Calculations on Pb3SnS4 in Cmmm with r2SCAN yield an energy relative to the C2/m order with 42% unlike pairs of 0.597 meV/atom. Calculations on ordered NiSe1.5S0.5 in C2/m (C2/m-ordered, unlike-pair fraction 29%) with LDA (remark: doubtful: it includes the strain energy of another functional's geometry) yield an energy relative to the C2/m order with 42% unlike pairs of -1.512 meV/atom.